DFT results

| Formula | System | Functional | Remark | Result |
|---|---|---|---|---|
| TMS-functionalized α-cristobalite SiO2(101) with 2.4 O-TMS and 2.4 OH per nm² | O atom (in a molecule with no bond to the surface; bonded to 2 H; accepting an H bond from O, donating 2 H bonds to O) of intact adsorbed H2O, coverage 0.61 × 10¹⁴ cm⁻² | PBEsol ΔSCF on r2SCAN+rVV10 geometries | its lab check passed, but had no case like this; one of several forms of this termination | O 1s binding energy (referenced to the vacuum level of the adsorbate-free surface, calibrated to one measured line) 537.63 eV; O 1s binding energy shift relative to the substrate peak 0.40 eV |
| amorphous HfO2 with 6.7 OH per nm² | surface O atom (bonded to Hf, and to Hf of the adsorbate; level with the adsorbate-free surface's top heavy atom) beside the adsorbed product of the step O-Hf(C5H5)(NMe2)2* + H2O → O-Hf(C5H5)(NMe2)(OH)* + HNMe2 (earlier: HfCp(NMe2)3 binds at O-H and loses NMe2 as HNMe2), coverage 0.84 per nm² | r2SCAN ΔSCF on r2SCAN+rVV10 geometries | its lab check passed, but had no case like this; one small patch, and a learned potential made the glass; the product may have lower forms | O 1s binding energy (referenced to the vacuum level of the adsorbate-free surface, calibrated to one measured line) 534.13 eV; O 1s binding energy shift relative to the substrate peak -0.22 eV; initial-state term of ΔE_B(O 1s) relative to the substrate line -0.36 eV; final-state contribution to the O 1s core-level shift relative to the substrate peak 0.14 eV |
| wurtzite ZnO(10-10) bearing 11.9 F per nm² after fluorination | surface O atom (bonded to 2 Zn, and to Ta of the adsorbate; 1.4 Å below the adsorbate-free surface's top heavy atom) beside reacted TaCl5 (split into Cl4Ta (on F, O and Zn) and Cl (on Zn)), coverage 0.75 × 10¹⁴ cm⁻² | PBEsol ΔSCF on r2SCAN+rVV10 geometries | its lab check passed, but had no case like this; the surface is metastable, as it has a lower form; other products may be lower | O 1s binding energy (referenced to the vacuum level of the adsorbate-free surface, calibrated to one measured line) 538.18 eV; O 1s binding energy shift relative to the substrate peak 0.99 eV |
| hydroxylated anatase TiO2(001), with 4.7 terminal OH per nm² | O atom (bonded to C, and to Ti of the surface) of intact adsorbed butanal, coverage 0.78 per nm² | PBEsol ΔSCF on r2SCAN+rVV10 geometries | the real surface's full reconstruction is left out; at best metastable, as a reacted form is lower; a bond of the surface opens | O 1s binding energy (referenced to the vacuum level of the adsorbate-free surface, calibrated to one measured line) 536.99 eV; O 1s binding energy shift relative to the substrate peak 1.30 eV |
| hydroxylated α-Al2O3(0001), with 15.3 bridging OH per nm² | O atom (in a molecule with no bond to the surface; bonded to C; accepting 2 H bonds from O) of intact adsorbed EtCOOH, coverage 0.73 per nm² | PBEsol ΔSCF on r2SCAN+rVV10 geometries | - | O 1s binding energy (referenced to the vacuum level of the adsorbate-free surface, calibrated to one measured line) 536.61 eV; O 1s binding energy shift relative to the substrate peak 2.27 eV |
| bare m-ZrO2(-111) surface | O atom (in C12H10Co2O6; bonded to C; one of 4 alike) of reacted dicobalt hexacarbonyl tert-butylacetylene (rearranged), coverage 0.75 × 10¹⁴ cm⁻² | PBEsol ΔSCF on r2SCAN+rVV10 geometries | its lab check passed, but had no case like this; other products may be lower; less sure, as electrons probably drifted into a level that the hole pulls down | O 1s binding energy (referenced to the vacuum level of the adsorbate-free surface, calibrated to one measured line) 538.90 eV; O 1s binding energy shift relative to the substrate peak 3.56 eV |
| clean (0001) surface of β-Si3N4 | O atom (bonded to H and C; donating an H bond to N) of intact adsorbed HCOOH, coverage 0.67 × 10¹⁴ cm⁻² | HSE06 ΔSCF on r2SCAN+rVV10 geometries | its lab check passed, but had no case like this; the surface is metastable, as it has a lower form; at best metastable, as a reacted form is lower | O 1s binding energy (referenced to the vacuum level of the adsorbate-free surface, calibrated to one measured line) 537.96 eV |
| amorphous Al2O3 film with TiN(001) top and bottom electrodes | O atom (bonded to 3 Al at 1.73 to 1.82 Å; 2.7 Å from the defect's centre; 3.8 Å into the amorphous Al2O3 from the electrode's outer plane) at interstitial O (1.9 Å into the amorphous Al2O3 from the electrode's outer plane) in a stack | LAK ΔSCF on r2SCAN geometries | atoms' shifts narrowly missed their lab check; one small model of the interface; the stack has a lower, rebuilt form; includes a wider rearrangement of the stack; the oxide's binding energies are probably too high | O 1s CEBE (zero at E_F, scale calibrated to one measured line) 532.68 eV |
| TiN(001)/monoclinic HfO2(010)/TiN(001) capacitor with excess oxygen (3.7 atoms/nm²) | O atom (bonded to 3 Hf at 2.01 to 2.15 Å; 2.7 Å from the defect's centre; 4.3 Å into the monoclinic HfO2(010) from the electrode's outer plane) at N on O's site (2.1 Å into the monoclinic HfO2(010) from the electrode's outer plane) in a stack | LAK ΔSCF on r2SCAN geometries | atoms' shifts narrowly missed their lab check; one small model of the interface; the oxide's binding energies are probably too high | O 1s CEBE (zero at E_F, scale calibrated to one measured line) 530.45 eV |
| bare In0.5Ga0.5As(110) surface | O atom (bonded to C) of intact adsorbed CO, coverage 0.69 × 10¹⁴ cm⁻² | PBEsol ΔSCF on r2SCAN+rVV10 geometries | its lab check passed, but had no case like this; the alloy is an ordered stand-in; less sure, as electrons probably drifted into a level that the hole pulls down | O 1s binding energy (referenced to the vacuum level of the adsorbate-free surface, calibrated to one measured line) 538.94 eV |
| bare GaN(10-10) surface | O atom (bonded to H and O, and to Ga of the surface) of intact adsorbed H2O2, coverage 1.01 × 10¹⁴ cm⁻² | PBEsol ΔSCF on r2SCAN+rVV10 geometries | its lab check passed, but had no case like this; at best metastable, as a reacted form is lower; less sure, as electrons probably drifted into a level that the hole pulls down | O 1s binding energy (referenced to the vacuum level of the adsorbate-free surface, calibrated to one measured line) 539.64 eV |
| hydroxylated (0001) slab of hexagonal La2O3 (OH coverage: 10.0 nm⁻²) | surface O atom (bonded to 3 La, and to Al of the adsorbate; 0.3 Å below the adsorbate-free surface's top heavy atom; one of 2 alike) beside the adsorbed product of the step O-H* + O-AlMe(OiPr)* → (O)2Al(OiPr)* + CH4 (earlier: AlMe2(OiPr) monomer binds at O-H and loses Me as CH4), coverage 0.83 × 10¹⁴ cm⁻² | HSE06 ΔSCF on r2SCAN+rVV10 geometries | its lab check passed, but had no case like this; one of several forms of this termination; the surface is metastable, as it has a lower form; the product may have lower forms; a little less sure, as it converged slowly | O 1s binding energy (referenced to the vacuum level of the adsorbate-free surface, calibrated to one measured line) 532.65 eV |
| clean Cu(100) | O atom (bonded to 4 Cu of the surface) of adsorbed atomic O, coverage 0.99 × 10¹⁴ cm⁻² | RPBE ΔSCF on r2SCAN+rVV10 geometries | - | binding energy of the O 1s photoemission line (zero at the Fermi level, calibrated using one measured line) 529.37 eV |
| bare zinc-blende ZnS(110) | O atom (bonded to C, and to Zn of the surface) of intact adsorbed acetic acid, coverage 0.82 per nm² | HSE06 ΔSCF on r2SCAN+rVV10 geometries | its lab check passed, but had no case like this | O 1s binding energy (referenced to the vacuum level of the adsorbate-free surface, calibrated to one measured line) 538.05 eV |